First-principles data

In-doped Pbcn HfO2 (6.25 cat.% In) with compensating O vacancies on 1.56% of O sites, -2% biaxial strain relative to the polar phase's (001) plane, lowest-energy orientation for this phase, one Hf30In2O63 SQS cell by HSE06 on r2SCAN+rVV10 geometries (remark: not checked against measurements) => energy of the highest filled state with respect to the polar Pca2_1 film's, with the anions as the alignment reference -0.41 eV, lowest unoccupied level relative to that of the polar Pca21 film, aligned at the anions -0.61 eV
Ti:HfO2 in the non-polar Pbcn phase, 12.5% Ti on cation sites, +2% biaxial strain relative to the polar phase's (111) plane, lowest-energy orientation for this phase, one Hf28Ti4O64 SQS cell by HSE06 on r2SCAN+rVV10 geometries (remark: not checked against measurements) => energy of the highest filled state with respect to the polar Pca2_1 film's, with the anions as the alignment reference -0.20 eV, lowest unoccupied level relative to that of the polar Pca21 film, aligned at the anions 0.18 eV
antipolar orthorhombic (Pbca) HfO2 with Y on 6.25% of the cation sites and compensating vacancies on 1.56% of the O sites, clamped to the polar phase's (001) plane at +2% biaxial strain, in its own lowest orientation, one quasi-random Hf30Y2O63 cell by HSE06 on r2SCAN+rVV10 geometries (remark: not checked against measurements) => energy of the highest filled state with respect to the polar Pca2_1 film's, with the anions as the alignment reference -0.07 eV, lowest unoccupied level relative to that of the polar Pca21 film, aligned at the anions 0.46 eV
antipolar orthorhombic (Pbca) Hf0.5Zr0.5O2 with Ba on 3.12% of the cation sites and compensating vacancies on 1.56% of the O sites, clamped to the polar phase's (111) plane at -3% biaxial strain, in its own lowest orientation, one quasi-random Zr16Hf15BaO63 cell by HSE06 on r2SCAN+rVV10 geometries (remark: not checked against measurements) => energy of the highest filled state with respect to the polar Pca2_1 film's, with the anions as the alignment reference -0.06 eV, lowest unoccupied level relative to that of the polar Pca21 film, aligned at the anions 0.06 eV
Pca2₁ HfO2 with 6.25% Sc on cation sites, compensated by vacancies on 1.56% of O sites, +2% biaxial strain relative to the polar phase's (001) plane, lowest-energy orientation for this phase, one Hf30Sc2O63 SQS cell by HSE06 on r2SCAN+rVV10 geometries (remark: not checked against measurements) => energy of the highest filled state with respect to the polar Pca2_1 film's, with the anions as the alignment reference -0.01 eV, lowest unoccupied level relative to that of the polar Pca21 film, aligned at the anions 0.03 eV
Pca2₁ Hf0.5Zr0.5O2 with 3.12% Mg on cation sites, compensated by vacancies on 1.56% of O sites, +1% biaxial strain relative to the polar phase's (001) plane, lowest-energy orientation for this phase, one Zr16Hf15MgO63 SQS cell by HSE06 on r2SCAN+rVV10 geometries (remark: not checked against measurements) => energy of the highest filled state with respect to the polar Pca2_1 film's, with the anions as the alignment reference -0.01 eV, lowest unoccupied level relative to that of the polar Pca21 film, aligned at the anions 0.03 eV
oxygen-deficient ZrO2 in the antipolar Pbca phase, with 3.12% of oxygen sites empty and no charge compensation, Zr32O62 cell, energetically most favorable orientation of this phase when held to the polar phase's (111) plane at -2% equibiaxial strain by HSE06 on r2SCAN+rVV10 geometries (remark: not checked against measurements) => energy of the highest filled state with respect to the polar Pca2_1 film's, with the anions as the alignment reference 0.19 eV, lowest unoccupied level relative to that of the polar Pca21 film, aligned at the anions -0.18 eV